Calculated properties

Calculations on Mn on B's site in BN (space group F-43m) (charge +2, spin 1, about Td symmetry, nucleus: B with 4 N at 1.55 to 1.56 Å, 5.13 Å from the atom with the most spin, mean of 12 alike) with HSE06 hybrid DFT yield a ¹¹B quadrupolar coupling constant CQ of 0.18 MHz and a Voronoi spin population of the atom of 0.000 electrons.

Calculations on the reaction AsH2C(CH3)3(g) + Cl* → AsHC(CH3)3* + HCl(g) (exchange with a surface group; the molecule's H atom bonds to the surface group's Cl atom, and the rest of the molecule stays on the surface) at a surface Ga atom on otherwise bare GaSb(110) (H on an adjacent Sb, 1.58 nm² surface cell) with rev-vdW-DF2//r2SCAN+rVV10 (remark: not checked against measurements) yield an adsorption energy before reaction (negative if bound) of -0.96 eV, a reaction energy ΔE, separated reactants → separated products of 0.42 eV, a pre-desorption reaction energy, from separated reactants to adsorbed products of -0.02 eV and an energy needed to release the adsorbed product into the gas phase of 0.44 eV.

With r2SCAN+rVV10, we obtain for one Se atom on free-standing graphene with a divacancy (at its landing spot on the sheet) (remark: bonds of the sheet break open) a distance from the midplane of the sheet of 0.48 Å, an AIM atomic charge q(Se) of 0.85 e, a Se magnetic moment integrated in the PAW sphere of 0.00 Bohr magnetons, a nearest-neighbor distance from guest Se to sheet C of 1.96 Å, a maximum atomic displacement in the sheet of 0.52 Å and a net magnetic moment of 0.00 Bohr magnetons.

With transition-state theory on PBEsol with r2SCAN+rVV10's prefactor, we obtain for a lone Cu adatom on biaxially stretched single-layer WSe2 (3% tensile strain) (remark: the same calculation in r2SCAN+rVV10 missed its lab check on barriers) a single-path hopping rate in the most favorable direction at 25 °C of 2.9e+07 s⁻¹, a single-path hopping rate in the most favorable direction at 100 °C of 3.3e+08 s⁻¹, a single-path hopping rate in the most favorable direction at 250 °C of 5.2e+09 s⁻¹ and a single-path hopping rate in the most favorable direction at 400 °C of 2.4e+10 s⁻¹.

With transition-state theory on HSE06//r2SCAN+rVV10 with r2SCAN+rVV10's prefactor, we obtain for an individual gallium adatom on the surface of monolayer 1T-ZrS2 (remark: the same calculation in r2SCAN+rVV10 missed its lab check on barriers; the program warned about an electronic state; may depend on the cell and k-mesh; only a scale, as the barrier is under 3 kT) a single-path hopping rate in the most favorable direction at 250 °C of 1e+11 s⁻¹ and a single-path hopping rate in the most favorable direction at 400 °C of 2e+11 s⁻¹.

With HSE06 + one-dimensional multiphonon theory, we obtain for W in an interstitial position in baddeleyite-type hafnia (spin state with total moment 1 μB for defect charge +3 and 0 μB for defect charge +2) (remark: other routes probably dominate; such values missed their lab check badly, and real capture can be far faster) an electron trapping cross-section at 300 K, direct multiphonon mechanism, trap charge +3 before capture of 3.9e-21 cm², an electron trapping cross-section at 150 K, direct multiphonon mechanism, trap charge +3 before capture of 6e-22 cm², an electron trapping cross-section at 450 K, direct multiphonon mechanism, trap charge +3 before capture of 3.7e-20 cm², a Cn (300 K, direct multiphonon capture, defect charge q = +3 before capture) of 3.6e-14 cm³/s and an apparent activation energy for thermally activated electron capture, from σn(T) near 300 K, capture at charge +3 of 0.12 eV.

With r2SCAN meta-GGA, we obtain for an ordered alloy with Y substituting for 1 of 16 Cu atoms in Cu (copper) (space group Fm-3m, no. 225) (Cu15Y, no net charge, symmetry Im-3m, stretched along [110], other stresses zero) a separation of the neighboring copper atoms pulled apart most under tensile loading to 5.8% strain of 2.695 Å, a separation of the neighboring copper atoms pulled apart most under tensile loading to 6.2% strain of 2.713 Å, a separation of the neighboring copper atoms pulled apart most under tensile loading to 6.9% strain of 2.738 Å and a separation of the neighboring copper atoms pulled apart most under tensile loading to 7.5% strain of 2.761 Å.

Calculations on a Si vacancy containing 2 H atoms close to the interface between Si4O5N2 and the underlying Si(001) (1.0 Å from interface 1 on the Si side) with r2SCAN meta-GGA (remark: one site in one model; one charge is only metastable; includes a wider rearrangement of the stack; the same calculation in HSE06 missed its lab check) yield a +2/0 trap level above the silicon valence band edge of -0.65 eV, a +1/0 trap level above the silicon valence band edge of -0.69 eV, a 0/-1 trap level above the silicon valence band edge of 1.59 eV and a 0/-2 trap level above the silicon valence band edge of 1.39 eV.

With LC-ωPBE-D3(BJ)/SMD//B3LYP-D4 with no outer waters and a literature proton hydration energy, we obtain for the aqueous equilibrium [Ni(NH2OH)(H2O)5]²⁺ ⇌ [Ni(NH2OH)(OH)(H2O)4]⁺ + H⁺ (ligand, in any protonation state: hydroxylamine) (remark: the same calculation in ωB97M-V/SMD missed its lab check; the method's mean absolute error on like measurements is 4.1 log units) a pK_a at 25 °C of 7.5.

With DFT (PBEsol), we obtain for (Ga, Sb) co-doped rutile TiO2 with 1 Ga and 1 Sb on Ti sites in 16 formula units (lowest-total-energy arrangement found, relaxed lattice and positions, Fmm2, b ≥ a in ideal rutile axes) (remark: not checked against measurements; the cell is polar, so this may be a frozen ferroelectric's response; its symmetry isn't settled; undoped rutile TiO2 comes out much too soft; includes local shifts around the defects) an ionic polarisation using formal charges of 2.6 μC cm⁻².

With r2SCAN with HSE06 band edges, we obtain for Ru in an interstitial position in α-aluminium fluoride (remark: a lower state may be missing; less sure for a partly filled d or f shell; the host's gap may be too narrow) a (−/2−) charge transition level below the CBM of 0.88 eV.

Calculations on Be substituting for Ga adjacent to an O vacancy in beta-gallium(III) oxide (ground-state structure at each charge state q) with r2SCAN meta-GGA (remark: not checked against measurements) yield a ΔV_rel (q = +1, EF = EV) of -5.0 Å3, a trace of the relaxation volume tensor for q = +1, EF at the CBM of 2.2 Å3, a slope of defect formation energy vs. (001) biaxial tensile strain, charge state +1, Fermi level at VBM of 164 meV/% and a dE_f/dε (uniaxial stress ∥ [100], tensile ε > 0, q = +1, EF = E_VBM) of 75 meV/%.

Calculations on the reaction Sc-O + HF → Sc-F + H-O of one molecule with one Sc-O bond in non-crystalline Sc2O3 (lowest obtained in a survey of bonds of the same type) with r2SCAN+rVV10 (remark: this method missed its lab check on reaction energies; a learned potential made the glass; the search is unsure in glasses with a metal; the attacked bond doesn't fully break) yield an energy of the product minus that of the free molecule plus the empty glass of -1.97 eV.

Calculations on Pt in an interstitial position in cubic Al4Sb3As (space group P-43m, no. 215) (atomically ordered alloy) with r2SCAN+rVV10 (remark: the spin is unsure; a lower state may be missing) yield an unpaired-spin count for q = +1 of 1, an unpaired-spin count for q = 0 of 0.0 and a Pt local moment for q = +1 (PAW sphere) of 0.14 Bohr magnetons.

With r2SCAN molecular dynamics, we obtain for the recoil ejection of Cl from the surface of HCl-modified H-Si(111) (originally one H on each top Si, 3.5 HCl/nm² added) (kick along the outward normal to the Cl atom, which has 1 Cl-Si bond to the surface and is outermost, 1.15 nm² cell at 0 K, one trajectory after a recoil of 4.271 eV, the departing fragment being the kicked atoms with any ligands that hung on them, less any that have broken away) a rise of the departing fragment at 293.94 fs of 3.50 Å.

Calculations on an O atom (bonded to 2 Si at 1.62 Å with an angle of 147°; 3.4 Å from the defect's centre; 2.5 Å into the amorphous SiO2 from the Si0.75Ge0.25/SiO2 interface at the channel's upper face) at a Si dangling bond (backed by one Ge, one O and one Si) with added CH3 (charge 0; 0.2 Å into the amorphous SiO2 from the Si0.75Ge0.25/SiO2 interface at the channel's upper face) in a stack of HfO2/SiO2/strained-Si0.75Ge0.25(001) stack (Si in-plane lattice parameter) with HSE06 ΔSCF (remark: atoms' shifts narrowly missed their lab check; one small model of the interface; the alloy is an ordered stand-in) yield a defect-induced shift in the O 1s binding energy of the same atom of 0.00 eV.

With RPBE//rev-vdW-DF2, we obtain for the reaction Ir(hfac)(CO)2(g) + 5/2 H2(g) → Ir(s) + 2 CF3CHO(g) + 2 CO(g) + CH4(g) (hfac: hexafluoroacetylacetonate) (remark: this method missed its lab check, putting depositions too far uphill) a reaction energy without zero-point or thermal corrections of 0.49 eV, a ΔG_rxn (200 °C, each gas at 1 bar) of -0.94 eV, a ΔG_rxn (300 °C, each gas at 1 bar) of -1.27 eV and a ΔG_rxn (400 °C, each gas at 1 bar) of -1.59 eV.

With PBE0-D3(BJ) on r2SCAN+rVV10 geometries, we obtain for the reaction Al-N + H2 → Al-H + H-N of one molecule with one Al-N bond in non-crystalline Al3O3N (attack at Al bearing 1 O and 3 N, at one 1.92 Å bond selected for a low-energy TS, leaving N attached to 4 Al with its other bonds at 101°, 106° and 133° to this one) (remark: not checked against measurements; a learned potential made the glass; the search is unsure in glasses with a metal) an energy of the unreacted molecule adjacent to the bond vs. the isolated molecule and guest-free glass of 0.55 eV.

Calculations on the band of the S-H stretch of weakly hydrogen-bonded SH2 bonded to Zn (the higher in wavenumber of 2 such; one mode per cell) at the reacting site after the step S-H* + MoO2Cl2 → S-MoO2Cl* + HCl on zinc-blende ZnS(110) slab bearing two intact H2S, one SH and one H for every three surface Zn atoms (slab model with a cell area of 1.2 nm²) with DFT (PBEsol) (remark: the product may have lower forms) yield a vibrational frequency in the harmonic approximation of 2346 cm-1.

Calculations on the etch step (*O)SiF3 + H2O(g) → *OH + SiF3(OH)(g) (H2O breaking the last Si-O back bond; once the site has reacted with 3 HF) on α-quartz SiO2(0001) with a bare, siloxane-reconstructed surface (lateral cell size: 1.44 nm²) with r2SCAN+rVV10 (remark: one edge is a state of the slab's back) yield a bottom of the slab's unoccupied states relative to vacuum at the end of the step, with any evolved gas removed of -2.16 eV.

With HSE06 hybrid DFT, we obtain for H_i point defect near the interface of a-La2O3 on a-HfO2 (3.8 Å from interface 1 in a-HfO2, bonded to 1 O for q = +1 and to 2 Hf + 2 La for q = -1) (remark: one site in one model; one charge is only metastable; its depth differs with its charge; this method missed its lab check; includes rebonding) an optical (vertical) transition level ε_opt(0→+1) with respect to the valence band maximum of amorphous La2O3 of 0.59 eV, a structural relaxation energy after vertical charging, q = 0 to q = +1 of 4.37 eV and a ΔQ (+1/0) of 15.5 amu^½ Å.

With HSE06 hybrid DFT, we obtain for V_As near the Al2O3/GaAs(001) interface (Ga-terminated GaAs) (IF 1, upper cation-terminated (001) GaAs face against Al2O3, depth 7.6 Å in GaAs, NN: 4 Ga) (remark: one site in one model; a metastable level; this method missed its lab check) a defect level (+1/0) above EV of a-Al2O3 of 3.47 eV, a thermodynamic transition level (+1/0), energy below the conduction band minimum of amorphous Al2O3 of 1.97 eV, a defect transition level (0/-1) above EV of GaAs of 0.60 eV, a (0/-1) charge transition level below the CBM of GaAs of 0.64 eV, a defect level (0/-1) above EV of a-Al2O3 of 3.33 eV and a thermodynamic transition level (0/-1), energy below the conduction band minimum of amorphous Al2O3 of 2.10 eV.

Calculations on CO-for-S substitution in a free-standing octahedral (1T) SnS2 monolayer with r2SCAN+rVV10 (remark: such values missed their lab check) yield a (−/2−) charge transition level above the VBM of 2.58 eV, a (−/2−) charge transition level below the CBM of -0.63 eV and an absolute (-1/-2) transition level (vacuum level = 0) of -4.53 eV.

With LAK on r2SCAN geometries, we obtain for an O atom (bonded to 1 In and 3 Zn; 3.77 Å from the defect) at an O vacancy with one H 2.6 Å away (charge -1; as H on metal; the missing O was bonded to 2 In and 2 Zn; the metals nearest to the vacant site are In at 1.6 Å, In at 1.9 Å, Zn at 2.6 Å, Zn at 2.7 Å and Zn at 2.9 Å) in amorphous In-Ga-Zn oxide (In:Ga:Zn = 5:1:6) (remark: such values missed their lab check; a learned potential made the glass; it may ionize in a larger cell; metals trap two of the electrons, and in HSE06 such forms are almost never as stable as charge +1) a NQCC C_Q for ¹⁷O of -3.21 MHz.

Calculations on loss of CH3 from adsorbed AlH(CH3)2, giving AlH(CH3)* and CH3*, on Al-terminated Al3Ti(110) already carrying 3.6 N(CH3)2 per nm² (periodic surface cell of 1.4 square nanometres) with RPBE//rev-vdW-DF2 (remark: the saddle has no imaginary mode on a rigid slab; the layer rearranges into a higher form than its reference, and a lower one may exist; it binds differently on the clean surface; the clean surface's value is doubtful) yield a ΔETS relative to the clean surface (gas-phase reference for both) of 0.90 eV.

Calculations on Mo migration by the vacancy mechanism in Nb4N3 (space group I4/mmm) (on Nb's site, paired with a vacancy of Nb) with optB86b-vdW on r2SCAN geometries (remark: not checked against measurements) yield a solute–vacancy binding enthalpy at 0 K (positive when the pair is bound) of 0.00 eV.

With DD-RSH-CAM, we obtain for Sc on Mo's site in 3R-MoS2 (space group R3m) (remark: this method missed its lab check) a highest stable defect charge state of 0.00 e.

Calculations on a Ga atom (bonded to 5 O; 3.52 Å from the defect) at an O vacancy (charge +2; the missing O was bonded to 1 In, 2 Ga and 1 Zn; nearest metals Ga at 1.9 Å, Zn at 2.2 Å, In at 2.3 Å, Ga at 2.4 Å and Ga at 3.5 Å) in amorphous indium gallium zinc oxide with an atomic ratio of In:Ga:Zn = 1:4:1 with HSE06 on r2SCAN geometries (remark: such values missed their lab check; a learned potential made the glass; includes a lasting rearrangement of the glass) yield a ⁷¹Ga NMR quadrupolar coupling parameter C_Q of 25.2 MHz.

With rev-vdW-DF2//r2SCAN+rVV10, we obtain for the reaction H* + H* → H2(g) (recombinative desorption) at two neighbouring top atoms (Ga-H and Ga-H) on H-covered GaN(0001), with one Mg atom in the nearest like top site that isn't bonded to the site (H on three top atoms in four, 1.05 nm² cell) (remark: r2SCAN+rVV10 missed its lab check on barriers; a higher saddle may lie on the way; other bonds change too; the saddle covers only a later part of the step; the saddle covers only part of the step; the surface rearranged as it relaxed) a reverse activation energy from the adsorbed products of 0.79 eV.

Calculations on Hf-doped α-Ga2O3 (space group R-3c), 1.56% Hf on the Ga sublattice, 6.5×10²⁰ cm⁻³ (non-SOC calculation, ordered array of neutral impurities, host at its undoped r2SCAN lattice constants) with r2SCAN meta-GGA (remark: not checked against measurements) yield a VBM energy of the doped crystal relative to the pristine VBM, after alignment at the host cores of -0.028 eV, a band-unfolding weight of the VBM state of 97 %, a VBM weight on Hf of 0.0 %, a ΔEC on doping (host-core aligned) of 0.021 eV, an unfolded weight at the conduction band edge Ec of 99 % and a Hf contribution to the conduction band minimum of 0.3 %.

Calculations on an O atom (bonded to 1 In, 1 Ga and 1 Zn; 2.80 Å from the defect) at an O vacancy with one H 3.5 Å away (charge -1; as H on metal; the missing O was bonded to 3 In and 1 Zn; the metals nearest to the vacant site are Zn at 1.5 Å, Zn at 1.7 Å, Zn at 1.8 Å, Zn at 2.4 Å and Zn at 3.2 Å) in amorphous InGaZnO4 (a-InGaZnO4) with r2SCAN meta-GGA (remark: such values missed their lab check; a learned potential made the glass; metals trap two of the electrons, and in HSE06 such forms are almost never as stable as charge +1; includes a lasting rearrangement of the glass) yield a NQCC C_Q for ¹⁷O of 4.24 MHz and an asymmetry ηQ of the quadrupole coupling tensor of 0.52.

With rev-vdW-DF2, we obtain for a bilayer of GaSe-type GaInS2 (S-In-Ga-S from the bottom) on GaSe in AbbA CaaC stacking (stacking listed bottom to top, anions in uppercase, layers strained to a common in-plane lattice constant) (remark: not checked against measurements) an electrostatic potential of the top vacuum region relative to the bottom one of 236.4 mV, an interlayer shear frequency ωS in the rigid-layer model of 14.3 cm-1 and an ω_LBM (rigid layers) of 26.7 cm-1.